DFT results

Within r2SCAN+rVV10, the reaction Si2H5* + H* → SiH2* + SiH4(g) (elimination from an adsorbed fragment; the group's SiH3 leaves with the other site's H) at two bonded surface atoms (Ge-Si2H5 and Ge-H) on Ge(110) surface with its remaining dangling bonds terminated by H (in-plane supercell area 1.36 nm²) (remark: not checked against measurements) is found to have an E_rxn to the isolated products, best site sampled of 1.59 eV.
bond scission in adsorbed AlH3(N(CH3)3) yielding the adsorbates AlH3 and N(CH3)3 on the Pt(111) facet was studied in rev-vdW-DF2 (remark: this method puts whole depositions too far uphill), where its surface reaction energy ΔE, each adsorbate in its own cell equals -3.07 eV.
Within r2SCAN+rVV10, the reaction CH3* + H* → CH4(g) (recombinative desorption) at two bonded surface atoms (C-CH3 and C-H) on (110) surface of diamond covered with hydrogen except at the reaction site (in-plane supercell area 1.07 nm²) (remark: not checked against measurements) is found to have an energy change of reaction, final state = separated products of 1.93 eV, a reaction energy with products still adsorbed of 1.78 eV and an energy of desorption of the gaseous product of 0.15 eV.
CH(ads) → C(ads) + H(ads) on Rh(211) covered with 5.6 C atoms nm⁻² (slab cell with a surface area of 1.07 nm²) was studied in optB88-vdW//rev-vdW-DF2 (remark: not checked against measurements; the layer rearranges into a lower form than its reference; the layer has a lower arrangement that the search missed), where its surface reaction energy ΔE, each adsorbate in its own cell equals 0.51 eV.
H abstraction from CH3CH2OH* to give CH3CH2O* and H* on Mo(110) bearing 1.7 PhEt per nm² (1.75 nm² cell, PhEt: ethylbenzene) was studied in rev-vdW-DF2 (remark: not checked against measurements; the search may have missed a lower arrangement of the layer), where its surface reaction energy ΔE, each adsorbate in its own cell equals -1.61 eV.
Within rev-vdW-DF2, the reaction Al(CH3CH(CH2)CH3)(dmap)* → Al(CH3CH(CH2)CH3)* + dmap* on Al-terminated NiAl(100) (dmap: 1-dimethylamino-2-propoxide) (remark: this method puts whole depositions too far uphill) is found to have a surface reaction energy ΔE, each adsorbate in its own cell of -0.31 eV.
Within RPBE//rev-vdW-DF2, the reaction Ir(C2H4)2(Cp)* + H* → Ir(C2H4)2* + CpH* on Ir(100) (remark: this method puts whole depositions too far uphill; a bond is so stretched that an adsorbate may be little more than its pieces) is found to have a surface reaction energy ΔE, each adsorbate in its own cell of -2.79 eV.
Within rev-vdW-DF2, the reaction TaHCp2* → TaH(Cp)* + (Cp)* on N-terminated ε-TaN(10-11) (remark: this method puts whole depositions too far uphill; an adsorbate's ring lies on the surface, and has nearly left its metal) is found to have a surface reaction energy ΔE, each adsorbate in its own cell of -0.65 eV.
Within r2SCAN+rVV10//rev-vdW-DF2, the reaction Ti(CH3CH(CH3)O)2* + H* → Ti(CH3CH(CH3)O)* + CH3CH(CH3)OH* on Si/Ti-terminated C54-TiSi2(131) (axes a < b < c) (remark: this method puts whole depositions too far uphill) is found to have a surface reaction energy ΔE, each adsorbate in its own cell of 1.77 eV.
Within HSE06-D3(BJ)//r2SCAN+rVV10, the reaction SiH2(g) + H* → SiH3* (insertion in a surface bond) at a surface In atom on InN (0001) face covered with adsorbed hydrogen (H on 3 of every 4 surface atoms, 1.30 nm² slab cell) (remark: not checked against measurements; a structure isn't fully relaxed; the path's product lies well above the lowest) is found to have a reaction energy relative to the separated reactants of -2.19 eV.
the reaction Ru(acac)2(CO)2* → Ru(acac)(CO)2* + acac* on Ru(10-11) (acac: acetylacetonate) was studied in rev-vdW-DF2 (remark: this method puts whole depositions too far uphill), where its surface reaction energy ΔE, each adsorbate in its own cell equals -1.28 eV.
The reaction Sr-O + HF → Sr-F + H-O of one molecule with one Sr-O bond in a-SrTiO3 (at a representative 2.65 Å Sr–O bond, with the attacked Sr coordinated by 7 O, and the leaving O by 1 Ti and 3 Sr at 101°, 116° and 125° to that bond) was studied in r2SCAN on r2SCAN+rVV10 geometries (remark: the same calculation in r2SCAN+rVV10 missed its lab check on reaction energies; a learned potential made the glass; other bonds change too; the search is unsure in glasses with a metal; the molecule falls apart with no barrier), where its energy of reaction from the separated gas molecule and glass, negative when energetically favored equals -0.89 eV.
The etch step (*GeCl)(*Si)2SiCl + H(g) → Si-H-Si, with the radical bridging the two atoms whose bond has parted (H• breaking the Si-Si back bond) on Si0.5Ge0.5(100)-(2×1) slab with every dimer atom bonded to a single Cl (initial Si coordination: Cl at 2.05, Si at 2.35, Si at 2.36, Ge at 2.47 Å, lateral cell area 1.22 nm²) was studied in rev-vdW-DF2//r2SCAN+rVV10 (remark: not checked against measurements; its electronic state is in doubt; one random arrangement of the alloy), where its reaction energy from the separated reactants to the product equals -0.78 eV.
Within optB88-vdW//rev-vdW-DF2, SiH2Cl2* → SiH2Cl* + Cl* on the Ni-terminated (100) surface of δ-Ni2Si (b < a < c setting) with 2.9 CH2CHCH2/nm² preadsorbed (slab cell with a surface area of 1.05 nm²) (remark: not checked against measurements; the layer rearranges into a higher form than its reference, and a lower one may exist) is found to have a surface reaction energy ΔE, each adsorbate in its own cell of -0.23 eV.
HCHO* → HCO* + H*, Al/Cu-terminated η2-CuAl(001), axes b < c < a was studied in r2SCAN+rVV10//rev-vdW-DF2 (remark: not checked against measurements), where its surface reaction energy ΔE, each adsorbate in its own cell equals 0.73 eV.
The reaction Si-O + H2S → Si-SH + H-O of one molecule with one Si-O bond in OSG (SiCOH) with one methyl group per three Si atoms (modeled as Si30C10O55H30) (one representative site, d(Si–O) = 1.62 Å, ∠Si–O–Si = 136°, attacked Si bound to 4 O, leaving O to 2 Si) was studied in r2SCAN on r2SCAN+rVV10 geometries (remark: the same calculation in r2SCAN+rVV10 missed its lab check on reaction energies; the glass is a bond-switching model), where its energy of reaction from the separated gas molecule and glass, negative when energetically favored equals 1.56 eV.
Within rev-vdW-DF2, N(CH3)2 transfer from adsorbed AlH2(N(CH3)2) to the Al-terminated Ni2Al3(10-11) surface (leaving adsorbed AlH2) (remark: this method puts whole depositions too far uphill) is found to have a surface reaction energy ΔE, each adsorbate in its own cell of 0.06 eV.
the reaction Ru(C6H6)(chd)* → Ru(cyclo[CH2CHCHCHCHCH])(C6H6)* + H* on Al/Ru-terminated RuAl(110) (chd: 1,3-cyclohexadiene) was studied in r2SCAN+rVV10//rev-vdW-DF2 (remark: this method puts whole depositions too far uphill; an adsorbate's ring lies on the surface, and has nearly left its metal; the slab's lower magnetic state isn't used), where its surface reaction energy ΔE, each adsorbate in its own cell equals -2.37 eV.
the reaction N2* → 2 N* on Si-terminated Mo5Si3(110) was studied in r2SCAN+rVV10//rev-vdW-DF2 (remark: not checked against measurements), where its surface reaction energy ΔE, each adsorbate in its own cell equals -1.63 eV.
The etch step F2(g) → 2 F (together on a further Si), with the surface's Si-Si and Si-H parted, and Si-H formed (the first reaction of F2 near the Si-Si dimer bond of (*Si)2(*SiH)SiF) on Si(100)-(2×1) slab fully H-capped at the dimers, one H per dimer atom (1.18 nm² slab cell) was studied in RPBE//r2SCAN+rVV10 (remark: not checked against measurements; other bonds change too), where its reaction energy from the separated reactants to the product equals -6.56 eV.
The reaction C=C + NH3 → C(NH2)-CH of one molecule with one C=C bond in a-C:H with 36 at.% H (modeled as C96H54) (at one 1.35 Å bond picked as typical, with the attacked C bonded to 3 C, and the double bond's other C to 1 H and 2 C at angles of 120° and 124° to the bond) was studied in rev-vdW-DF2 on r2SCAN+rVV10 geometries (remark: the same calculation in r2SCAN+rVV10 missed its lab check on reaction energies; the glass is a bond-switching model), where its energy of reaction from the separated gas molecule and glass, negative when energetically favored equals 0.81 eV.
Within r2SCAN+rVV10, the reaction Cl* + H* → HCl(g) (recombinative desorption) at two neighbouring top atoms (Al-Cl and Al-H) on AlN(0001) with co-adsorbed H on surrounding sites (H on 3 of every 4 surface atoms, 1.00 nm² slab cell) (remark: not checked against measurements) is found to have an energy change of reaction, final state = separated products of 4.25 eV.
Within r2SCAN+rVV10//rev-vdW-DF2, the reaction AlH2(iPr-amd)* → AlH(iPr-amd)* + H* on Co(0001) (iPr-amd: N,N'-diisopropylacetamidinate) (remark: this method puts whole depositions too far uphill; its magnetic state may differ from rev-vdW-DF2's) is found to have a surface reaction energy ΔE, each adsorbate in its own cell of -0.06 eV.
The etch step (*O)3SiF + HF(g) → (*O)2SiF2 + *OH (HF breaking the Si-O back bond, with a neighbouring group of the surface as the proton's relay) on a-SiO2 with a free-OH surface coverage of 1.4 groups/nm² (reacting Si: initial d(Si-F) = 1.58 Å, d(Si-O) = 1.62, 1.64, 1.66 Å, 1.62 Å bond broken, 1.45 nm² supercell) was studied in r2SCAN+rVV10 (remark: not checked against measurements; one patch of a glass that a learned potential made; one site of one small amorphous model; the surface is metastable, as it has a lower form), where its reaction energy from separated reactants to product at the most favorable site found equals -2.01 eV.